1. shorted metal-ferroelectric-metal structure of Pca2_1 HfO2(001) with Ti-terminated TiN(111) as top and bottom electrodes, 8 cation planes thick, rock-salt TiN strained to fit the film, abrupt single-domain model, polarization counted from cubic fluorite, planes counted from the interface that the polarization points away from: r2SCAN+rVV10 (remark: not checked against measurements) DOS(EF) of cation plane 1 0.22 per eV per cation, DOS(EF) of cation plane 2 0.010 per eV per cation, DOS(EF) of cation plane 3 0.0012 per eV per cation, DOS(EF) of cation plane 4 0.00011 per eV per cation, DOS(EF) of cation plane 5 0.00012 per eV per cation, DOS(EF) of cation plane 6 0.0015 per eV per cation